First-principles data

We ran transition-state theory on r2SCAN+rVV10 on the reaction MoCl5 → MoCl4* + Cl* at a full inhibitor layer of benzoic acid (bound by PhCOOH → C7H5O2* + ½ H2; 5.6 per nm²), less one molecule per cell, on pristine (100) surface of TiN (1.78 nm² cell, gas at 10 Pa) (remark: not checked against measurements; each molecule is taken to wait as the bound ion; from a constrained structure, not a true saddle; the adsorbed precursor is ionized, so this holds only at about one per cell; the top may be a constrained point on the way into the layer; with estimated vibrations) and found that its log10(net TOF / s⁻¹) at 250 °C, without competing reactions is -18.8, its log10(net TOF / s⁻¹) at 400 °C, without competing reactions is -12.1 and its log10(net TOF / s⁻¹) at 550 °C, without competing reactions is -8.9.
When Mo(CO)6 adsorbed on α-cristobalite SiO2(101) with 4.9 NH2 per nm² (1.63 nm² cell) is calculated with transition-state theory on HSE06-D3(BJ)//r2SCAN+rVV10 (remark: not checked against measurements; the slab has a lower form; the surface is metastable, as it has a lower form), the k_B T² d ln k_des/dT for molecular desorption at 250 °C is 0.45 eV, the log10 of the first-order rate constant for molecular desorption in s⁻¹ at 150 °C is 11.2, the log10 of the first-order rate constant for molecular desorption in s⁻¹ at 250 °C is 12.3 and the log10 of the first-order rate constant for molecular desorption in s⁻¹ at 350 °C is 13.0.
When the reaction C6H15OSi* + H2O → C6H16OSi + OH* at a full inhibitor layer of butyl(dimethylamino)dimethylsilane (bound by SiMe2(nBu)(NMe2) + H* → SiC6H15* + C2H7N; 2.5 per nm²) on a-HfO2 with a surface OH coverage of 6.7 per nm² (1.19 nm² cell) is calculated with optB88-vdW//r2SCAN+rVV10 (remark: r2SCAN+rVV10 missed its lab check on layers' densities and losses; crowded by its periodic images; one patch of a glass that a learned potential made), the E_a from the adsorbed state is 0.65 eV and the transition-state level, with the zero of energy at the separated reactants is -0.33 eV.
When the reaction Al(iBu)3 → Al(iBu)2* + iBu* (Al(iBu)3 = triisobutylaluminium) at a full inhibitor layer of aniline (bound by aniline → C6H6N* + ½ H2; 1.9 per nm²), less one molecule per cell, on clean Ru(0001) (1.57 nm² cell) is calculated with r2SCAN+rVV10 (remark: not checked against measurements; from a constrained structure, not a true saddle), the transition-state level, with the zero of energy at the separated reactants is -2.45 eV.
We ran transition-state theory on r2SCAN+rVV10 on the reaction Hf(NMe2)4 → Hf(NMe2)3* + NMe2* (Hf(NMe2)4 = tetrakis(dimethylamido)hafnium) at a full inhibitor layer of butanoic acid (bound by nPrCOOH → C4H7O2* + ½ H2; 6.1 per nm²), less one molecule per cell, on bare Cu(111) (1.48 nm² cell, gas at 10 Pa) (remark: not checked against measurements; a higher saddle may lie on the way; a surface atom is drawn up, over an unknown barrier; an unconfirmed saddle; the inhibitors move aside, over an unknown barrier; the product can fall back, so it assumes a further step that takes 1 s; with estimated vibrations) and found that its log10(net TOF / s⁻¹) at 150 °C, without competing reactions is -47.3, its log10(net TOF / s⁻¹) at 250 °C, without competing reactions is -41.8 and its log10(net TOF / s⁻¹) at 350 °C, without competing reactions is -38.0.
We ran transition-state theory on optB88-vdW//r2SCAN+rVV10 on the reaction C4H4N* + H2O → pyrrole + OH* at a full inhibitor layer of pyrrole (bound by pyrrole → C4H4N* + ½ H2; 4.7 per nm²) on bare W(110) (1.48 nm² cell, gas at 10 Pa) (remark: r2SCAN+rVV10 missed its lab check on layers' densities and losses; the loss may only thin the layer) and found that its log10(net TOF / s⁻¹) at 150 °C, without competing reactions is -3.4, its log10(net TOF / s⁻¹) at 250 °C, without competing reactions is -2.7, its log10(net TOF / s⁻¹) at 350 °C, without competing reactions is -2.2 and its log10(net TOF / s⁻¹) at 450 °C, without competing reactions is -1.9.